AsGa3Se3 (Cm)
functional: HSE06 + spin-orbit coupling
undoped Seebeck coefficient at 900 K in the density-of-states scattering model: -696 μV K⁻¹

Cd2CuGaS4 (Cm)
functional: r2SCAN + spin-orbit coupling
remark: The undoped crystal's own electrons and holes change the coefficient by 10 μV/K or more up to 10¹⁸ per cm³ at 300 K, up to 10¹⁹ at 600 K and up to 10²⁰ at 900 K, and the second set's often at heavier doping and lower temperature too. Those values, of which some even have their sign reversed, hang on the gap, and on giving electrons and holes the same relaxation time. r2SCAN usually makes a gap too narrow. HSE06 gives these bands a gap of 1.13 eV
undoped Seebeck coefficient at room temperature in the density-of-states scattering model: -422 μV K⁻¹
undoped Seebeck coefficient at 600 K in the density-of-states scattering model: -205 μV K⁻¹
undoped Seebeck coefficient at 900 K in the density-of-states scattering model: -142 μV K⁻¹

As2Se2S (C2/m)
functional: HSE06 + spin-orbit coupling
undoped Seebeck coefficient at 600 K in the density-of-states scattering model: -943 μV K⁻¹
undoped Seebeck coefficient at 900 K in the density-of-states scattering model: -633 μV K⁻¹

Ba2ClP7 (P2_1/m)
functional: r2SCAN + spin-orbit coupling
undoped Seebeck coefficient at 900 K in the density-of-states scattering model: -104 μV K⁻¹

AgSTl (Pnma)
functional: r2SCAN + spin-orbit coupling
remark: The undoped crystal's own electrons and holes change the coefficient by 10 μV/K or more up to 10¹⁸ per cm³ at 600 K and up to 10¹⁹ at 900 K, and the second set's often at heavier doping and lower temperature too. Those values, of which some even have their sign reversed, hang on the gap, and on giving electrons and holes the same relaxation time. r2SCAN usually makes a gap too narrow. HSE06 gives these bands a gap of 0.98 eV
undoped Seebeck coefficient at room temperature in the density-of-states scattering model: -691 μV K⁻¹
undoped Seebeck coefficient at 600 K in the density-of-states scattering model: -403 μV K⁻¹
undoped Seebeck coefficient at 900 K in the density-of-states scattering model: -294 μV K⁻¹

thallium(I) trithiocarbonate (C2/c)
functional: r2SCAN + spin-orbit coupling
undoped Seebeck coefficient at 900 K in the density-of-states scattering model: -663 μV K⁻¹

AsBa6P3 (R3)
functional: r2SCAN + spin-orbit coupling
remark: The undoped crystal's own electrons and holes change the coefficient by 10 μV/K or more up to 10¹⁸ per cm³ at 900 K, and the second set's often at heavier doping and lower temperature too. Those values hang on the gap, and on giving electrons and holes the same relaxation time. r2SCAN usually makes a gap too narrow. HSE06 gives these bands a gap of 1.43 eV
undoped Seebeck coefficient at 900 K in the density-of-states scattering model: -587 μV K⁻¹

ScAlSe3 (Ama2)
functional: r2SCAN + spin-orbit coupling
undoped Seebeck coefficient at 900 K in the density-of-states scattering model: 740 μV K⁻¹

wurtzite GaSb (P63mc)
functional: HSE06 + spin-orbit coupling
undoped Seebeck coefficient at room temperature in the density-of-states scattering model: -190 μV K⁻¹
undoped Seebeck coefficient at 600 K in the density-of-states scattering model: -294 μV K⁻¹
undoped Seebeck coefficient at 900 K in the density-of-states scattering model: -226 μV K⁻¹

anti-K2NiF4-type OSb2Sr4
functional: HSE06 + spin-orbit coupling
undoped Seebeck coefficient at 900 K in the density-of-states scattering model: -612 μV K⁻¹

Ba6S2Se3Te (C2/m)
functional: r2SCAN + spin-orbit coupling
undoped Seebeck coefficient at 900 K in the density-of-states scattering model: -434 μV K⁻¹

AuFO (R-3)
functional: r2SCAN + spin-orbit coupling
remark: The holes are so heavy that they may hop rather than move in bands, which the calculation assumes
undoped Seebeck coefficient at 900 K in the density-of-states scattering model: -1025 μV K⁻¹

SrYAuSe3 (P21/m)
functional: r2SCAN + spin-orbit coupling
remark: The undoped crystal's own electrons and holes change the coefficient by 10 μV/K or more up to 10¹⁹ per cm³ at 600 K and up to 10¹⁹ at 900 K, and the second set's often at heavier doping and lower temperature too. Those values, of which some even have their sign reversed, hang on the gap, and on giving electrons and holes the same relaxation time. r2SCAN usually makes a gap too narrow. HSE06 gives these bands a gap of 0.91 eV
undoped Seebeck coefficient at room temperature in the density-of-states scattering model: -596 μV K⁻¹
undoped Seebeck coefficient at 600 K in the density-of-states scattering model: -311 μV K⁻¹
undoped Seebeck coefficient at 900 K in the density-of-states scattering model: -227 μV K⁻¹

AlIn3N4 (Cm)
functional: r2SCAN + spin-orbit coupling
remark: The undoped crystal's own electrons and holes change the coefficient by 10 μV/K or more up to 10¹⁹ per cm³ at 900 K, and the second set's often at heavier doping and lower temperature too. Those values, of which some even have their sign reversed, hang on the gap, and on giving electrons and holes the same relaxation time. r2SCAN usually makes a gap too narrow. HSE06 gives these bands a gap of 1.42 eV
undoped Seebeck coefficient at 600 K in the density-of-states scattering model: -584 μV K⁻¹
undoped Seebeck coefficient at 900 K in the density-of-states scattering model: -370 μV K⁻¹

α-GeSe (Pnma)
functional: HSE06 + spin-orbit coupling
undoped Seebeck coefficient at 900 K in the density-of-states scattering model: -464 μV K⁻¹

Cd4TeSeS2 (I-42m)
functional: r2SCAN + spin-orbit coupling
remark: The undoped crystal's own electrons and holes change the coefficient by 10 μV/K or more up to 10¹⁸ per cm³ at 900 K, and the second set's often at heavier doping and lower temperature too. Those values hang on the gap, and on giving electrons and holes the same relaxation time. r2SCAN usually makes a gap too narrow. HSE06 gives these bands a gap of 1.44 eV
undoped Seebeck coefficient at 600 K in the density-of-states scattering model: -848 μV K⁻¹
undoped Seebeck coefficient at 900 K in the density-of-states scattering model: -562 μV K⁻¹